Simulation summary

Task: estimate the PBE result for ferroelectric LiTaO3 (R3c) (biaxial ε∥ = -2.4%, (0001) plane).
Answer: strain along the (0001) plane normal 1.509 %

Q: What does PBEsol give for Zr5C2N3 (R-3m) (biaxial ε∥ = -2.4%, (0001) plane)?
A: The strain along the (0001) plane normal is 1.631 %.

Q: What does PBE+D3(BJ) give for ordered In0.5Ga0.5Se0.75Te0.25 (P3m1) (biaxial ε∥ = -3%, (0001) plane)?
A: The strain along the (0001) plane normal is 2.053 %.

Task: estimate the PBEsol result for Al6P5As (P3m1) (+2% biaxial strain in the (0001) plane).
Answer: strain along the (0001) plane normal -1.073 %

Q: What does PBE give for Ba2TiVS6 (P-3m1) (biaxial ε∥ = +2%, (0001) plane)?
A: The strain along the (0001) plane normal is -0.655 %.

Q: What does r2SCAN give for Mg4Zn3O7 (R-3m) (biaxial ε∥ = +1.2%, (0001) plane)?
A: The strain along the (0001) plane normal is -0.644 %.

Task: estimate the PBEsol result for Cs4Au6S5 (P31m) (biaxial ε∥ = +4.5%, (0001) plane).
Answer: strain along the (0001) plane normal -5.264 %

Task: estimate the LDA result for Chevrel phase LuMo6S8 (biaxial ε∥ = +1.2%, (0001) plane).
Answer: strain along the (0001) plane normal -0.720 %

Q: What does PBE+D3(BJ) give for TiMo2NbS8 (P3m1) (biaxial ε∥ = +1%, (0001) plane)?
A: The strain along the (0001) plane normal is -0.332 %.

Q: What does PBE+D3(BJ) give for rhombohedral InSe (biaxial ε∥ = +1%, (0001) plane)?
A: The strain along the (0001) plane normal is -0.836 %.

Task: estimate the LDA result for ordered Mg0.5Zn0.5 (P-6m2) (biaxial ε∥ = +0.75%, (0001) plane).
Answer: strain along the (0001) plane normal -0.338 %

Task: estimate the PBEsol result for Ti2W3CN4 (P3m1) (-1% biaxial strain in the (0001) plane).
Answer: strain along the (0001) plane normal 0.402 %

Q: What does PBE give for Co2Ni3Cu2 (R3m) (biaxial ε∥ = -2%, (0001) plane)?
A: The strain along the (0001) plane normal is 1.192 %.

Q: What does PBE+D3(BJ) give for MoTiS4 (P-3m1) (biaxial ε∥ = +1.5%, (0001) plane)?
A: The strain along the (0001) plane normal is -0.540 %.

Task: estimate the PBEsol result for Ti4Al2CN (P-3m1) (-0.5% biaxial strain in the (0001) plane).
Answer: strain along the (0001) plane normal 0.321 %

Task: estimate the PBE result for Pd3CoSe2Te2 (P3m1) (+2.4% biaxial strain in the (0001) plane).
Answer: strain along the (0001) plane normal -2.550 %